With harmonic transition-state theory on RPBE//rev-vdW-DF2, we obtain for decomposition of adsorbed CNH to adsorbed NH and adsorbed atomic carbon on Al/Ru-terminated RuAl(110) a log10 of the forward rate constant in s⁻¹ (200 °C) of -0.5, a log10 of the forward rate constant in s⁻¹ (300 °C) of 1.7, a log10 of the forward rate constant in s⁻¹ (400 °C) of 3.2 and a log10 of the backward rate constant in s⁻¹ (300 °C, per site at unit coverages) of -0.7.